Simulation summary

## VAu3 (space group Pm-3m)
vdW-DF-C09 results
compression modulus: 159 GPa

## Ge3SeTe2 (space group Immm)
AM05 results
compression modulus: 51 GPa

## Ti2Ir2Co2ZnAl (space group P-4m2)
DFT-PBEsol results
compression modulus: 221 GPa

## Sc3Ir2Cd3 (space group P-62m)
DFT-HSE06 results
compression modulus: 105 GPa

## VMn2Al5 (space group I4/mmm)
SevenNet-l3i5 (machine-learned potential) results
compression modulus: 120 GPa

## VFeCoGe (space group P4mm)
MACE-MPA-0 (machine-learned potential) results
compression modulus: 150 GPa

## NaMg2InSe4 (space group Ama2)
PET-MAD-S 1.6+D3(BJ) (machine-learned potential) results
compression modulus: 41 GPa

## Co5B2 (space group Cmmm)
DFT-PBEsol results
compression modulus: 259 GPa

## RePd12 (space group Im-3)
PET-OMat-S (machine-learned potential) results
compression modulus: 160 GPa

## Cd3P2O8 (space group P-1)
DFT-PBEsol results
compression modulus: 69 GPa

## Ga2HfO5 (space group Cmcm)
SevenNet-l3i5 (machine-learned potential) results
compression modulus: 145 GPa

## Ba3ZnSe4 (space group R-3c)
DFT-PBEsol results
compression modulus: 39 GPa